formula & symmetry & system & method & remark & surface formation energy [J/m²] \\
\hline
intermetallic Au$_{3}$AgZn$_{4}$ & R$\bar{3}$m & (11$\bar{2}$0) face, 6.6-Å-thick slab & optPBE-vdW & doubtful: it includes the strain energy of another functional's geometry & 0.76 \\
yttrium iridium gallium silicide YIr$_{2}$GaSi & P4/nmm & (100) face, 10.2-Å-thick slab & OFR2 & doubtful: it includes the strain energy of another functional's geometry & 1.81 \\